When an N atom (in C8H19MoN2; bonded to C and Mo; accepting an H bond from O; one of 2 alike) of the adsorbed product of the step O-Mo(NtBu)2(NMe2)* → O-MoH(NtBu)2* + MeN=CH2 (earlier: Mo(NtBu)2(NMe2)2 binds at O-H and loses NMe2 as HNMe2) on low-cristobalite SiO2 (101) facet terminated by single silanols at 4.9/nm² (adsorbate coverage of 0.61 per nm²) is calculated with PBEsol ΔSCF on r2SCAN+rVV10 geometries (remark: not checked against measurements; the product may have lower forms), the core-level N 1s binding-energy shift (relative to N bonded to C and Mo in gaseous Mo(NtBu)2(NMe2)2) is 0.83 eV.